PBE predicts that a (100)-oriented orthorhombic WTiO₄ surface in Cmmm (10.0 Å thick film) has a DOS within ~0.2 eV of EF of 0.486 states/eV per atom.
RPBE predicts that a (001)-oriented cubic LiH surface in Fm3̄m (4.0 Å thick film) has a surface energy γ of 0.24 J/m2.
PBE predicts that a (110) film of Co2GaAl (about 8 Å thick, with In for the outermost Al) has a work function φ of 4.54 eV.
LDA gives a neutral vacant tungsten site (Va_W) in tetragonal WRuN in P4/nmm (simulation box of 24 atoms) a DOS within ~0.4 eV of EF of 0.529 states/eV per atom.
PBEsol gives a (101̄1)-oriented trigonal TiO₂ surface in P3₂21 (3.9 Å thick film) a valence band maximum below the vacuum level of 7.47 eV. Experimentally, TiO2 (phase not stated) has an ionisation energy of 7.3 eV.
PBE+D3(BJ) gives a 2D sheet of monoclinic In₃GaSe₃S in Pm (2-layer) (remark: doubtful) an orientationally averaged effective hole mass (harmonic average) of 2.450 m0.
r2SCAN+D3(BJ) predicts that a (112̄0)-oriented rhombohedral GaAlP₂ surface in R3m (7.7 Å thick film) has an EA of 4.26 eV.
LDA gives nitrogen-site oxygen (O_N) (site 3 of 3) in monoclinic Zr₆CN₅ in P2/m (1 in every 10 substituted) a DOS within ~0.4 eV of EF of 0.308 states/eV per atom.
PBEsol gives a (100)-oriented tetragonal SnGeO₄ surface in P4̄2₁m (6.9 Å thick film) a valence band maximum below the vacuum level of 8.03 eV.
PBEsol predicts that krutaite (CuSe₂) has a DOS within ~0.4 eV of EF of 0.569 states/eV per atom.
PBE predicts that rhombohedral Ga₂Al₂As₃Sb in R3m has a cell length a of 4.151 Å, a c of 40.68 Å, a density ρ of 4.430 g/cm³, a ⟨dNN⟩ of 2.508 Å and a minimum nearest-neighbour distance of 2.479 Å.
HSE06 gives a (112̄0)-oriented trigonal Mg₂SSe surface in P3m1 (8.3 Å thick film) an EA of 3.03 eV.
MACE-MPA-0 (machine-learned potential) gives orthorhombic Y₂S₃ in Pbcn a compression modulus of 71 GPa.
PBE+D3(BJ) predicts that a 2D sheet of monoclinic Sn₃S₄Se₂ in Cm (number of layers: 1) has a cleavage energy of 0.33 J/m2.
r2SCAN gives a (112̄0) slab of millerite (NiS) in R3m (18.8 Å thick film) a surface energy γ of 0.67 J/m2.
r2SCAN predicts that a sheet of orthorhombic PdS2 in Pbca (2 layers) has a valence band maximum below the vacuum level of 5.32 eV.